Computed values

ordered Hf0.5Zr0.5O2 (Pc, no. 7), N_O–F_O complex, polar orthorhombic phase, Hf and Zr in alternate (001) planes, charge +2, at a 3-fold site of O, C1 symmetry, local vibrational mode: the only one | PBEsol at r2SCAN's lattice (remark: its lab check passed, but had no case like this; the structure may be metastable in r2SCAN; may lie within the host's longitudinal optical band) | harm. freq.: 803 1/cm
isolated Sc⁰–Ba⁰ atom pair, lowest state found, positive when the dipole vector (− to +) points toward Ba | scalar-relativistic r2SCAN | dipole moment function μ(R) at R = 1.2 Å: 0.43 D | dipole moment function μ(R) at R = 1.3 Å: 0.39 D | dipole moment function μ(R) at R = 1.4 Å: 0.42 D | dipole moment function μ(R) at R = 1.5 Å: 0.56 D | dipole moment function μ(R) at R = 1.6 Å: 0.54 D | dipole moment function μ(R) at R = 1.8 Å: 0.92 D
bare (111) face of copper, inhibitor layer of 1,2,4-triazole (bound by triazole → C2H2N3* + ½ H2), 1.48 nm² surface unit cell, packing density 0.7 molecules/nm² | r2SCAN+rVV10 | θ_vdW: 0.13 | diameter of the largest gap in the layer: 10.0 angstrom | average height of each molecule's highest atom above the surface: 4.0 angstrom
the gas-phase reaction WCl3(OiPr)3 → WCl3(OiPr)2 + OiPr | ωB97M-V//PBE0-D3(BJ) (remark: not checked against measurements) | DH_298 (bond dissociation enthalpy): 281.6 kJ/mol | Gibbs free energy of reaction at 298 K and 1 bar: 220 kJ/mol | Gibbs free energy of reaction at 500 K and 1 bar: 176 kJ/mol | Gibbs free energy of reaction at 700 K and 1 bar: 133 kJ/mol
aqueous [Ce(NH3)(OH)(H2O)6]²⁺, distorted square antiprismatic, doublet | ωB97M-V/SMD//B3LYP-D4 with no outer waters | E(HOMO): -8.584 eV | E_LUMO (possibly a diffuse state): 0.229 eV | solvation energy from a continuum solvent model: -920.8 kJ/mol | dipole moment in the center-of-mass frame: 12.03 D
dissociation of adsorbed CH3CH2CHC into adsorbed CH3CHCHC and H on the Ni/Si-terminated NiSi(111) surface | r2SCAN+rVV10//rev-vdW-DF2 (remark: not checked against measurements) | reaction energy at infinite separation of the adsorbed species: -0.01 eV
a-In–Ga–Zn–O with cation ratio In:Ga:Zn = 2:1:3, Zn atom (neighbours O at 1.92, 2.09 and 2.13 Å; H at 1.54 Å; nearest metal Zn at 3.04 Å; 1.54 Å from the defect) at an O vacancy holding one H (charge -1; as H on metal; the missing O was bonded to 1 In, 2 Ga and 1 Zn; nearest metals Ga at 1.3 Å, In at 1.7 Å, Zn at 2.7 Å, Ga at 3.1 Å and Zn at 3.3 Å) | HSE06 ΔSCF on r2SCAN geometries (remark: not checked against measurements; a learned potential made the glass; metals trap two of the electrons, and in HSE06 such forms are almost never as stable as charge +1; without the cell's charged background, about 0.2 eV higher per unit of positive charge) | zinc 2p core-level binding energy minus its mean value in the film without defects: -0.14 eV
Al(CH3CH(CH2)CH3)(MeCp) adsorbed on Al/Sc-terminated Al3Sc(111) | rev-vdW-DF2 (remark: this method missed its lab check; some starts fell apart, so it may be short-lived) | formation energy w.r.t. Al(s) + CH4(g) + H2(g): 7.56 eV